Calculated properties

compound	space group	system	functional	remark	result
tantalum niobium carbide (TaNb$_2$C$_3$)	I4/mmm, #139	neutral C vacancy defect (next to 5 Nb and 1 Ta), 30-atom cell	PBE	-	density of states within about 0.4 eV of the Fermi energy 0.381 states/eV per atom
PtZrSe$_2$Te$_2$	-	sheet	PBE	doubtful: the average over energy may be far from the value at the Fermi level itself, and can even change the other way	density of states within about 0.4 eV of the Fermi energy 0.209 states/eV per atom
WGeSi	I4mm, #107	neutral W vacancy defect, 27-atom cell	PW91	-	density of states within about 0.4 eV of the Fermi energy 0.196 states/eV per atom
intermetallic Ni$_3$Al$_5$	C2/m, #12	Cd dopant on an Al site (next to 7 Al and 5 Ni), 1 in 20	r²SCAN	-	density of states within about 0.4 eV of the Fermi energy 0.380 states/eV per atom
FeLiSSe	P3m1, #156	-	r²SCAN	-	density of states within about 0.4 eV of the Fermi energy 0.595 states/eV per atom
Ge$_2$SbAuTe$_5$	P3m1, #156	-	PBE	-	density of states within about 0.4 eV of the Fermi energy 0.514 states/eV per atom
Na2Re2AsP	P4mm	Se substituting for P, under +3% of biaxial strain in the (001) plane, 1 in 4	LDA	-	density of states within about 0.4 eV of the Fermi energy 0.521 states/eV per atom
potassium mercury antimonide (KHgSb)	P-6m2, #187	In dopant on a Hg site, 1 in 8	r²SCAN	doubtful	density of states within about 0.4 eV of the Fermi energy 0.145 states/eV per atom
PtPdNi2Si2Ge2	Pm	-	LDA (VWN)	-	density of states within about 0.4 eV of the Fermi energy 0.270 states/eV per atom
ReMo$_3$S$_6$Se$_2$	Cm, #8	Cl dopant on a S site (site 1 of 6), 16.7% Cl	r2SCAN+rVV10	-	density of states within about 0.4 eV of the Fermi energy 0.182 states/eV per atom
intermetallic TiTaAl$_6$	Cmmm, #65	Nb dopant on a Ta site, 1 in 4	PBE	-	density of states within about 0.4 eV of the Fermi energy 0.320 states/eV per atom
titanium niobium germanide (TiNbGe$_2$)	Cmmm, #65	Ta dopant on a Ti site, 25% Ta	PBEsol	-	density of states within about 0.4 eV of the Fermi energy 0.528 states/eV per atom
PbSi$_3$C$_3$Sn	-	neutral C vacancy defect (site 1 of 3) in a sheet, 32-atom cell	PBE	doubtful	density of states within about 0.4 eV of the Fermi energy 0.112 states/eV per atom
CsCl-type cobalt monosilicide	Pm-3m, #221	Pt dopant on a Co site, 25% Pt	PBEsol	doubtful	density of states within about 0.4 eV of the Fermi energy 0.766 states/eV per atom; spin polarization near the Fermi level -22.82 %
S-phase Al$_2$CuMg	-	-	PBEsol	-	density of states within about 0.4 eV of the Fermi energy 0.270 states/eV per atom
WSiC$_2$	P3m1, #156	-	r²SCAN	-	density of states within about 0.4 eV of the Fermi energy 0.355 states/eV per atom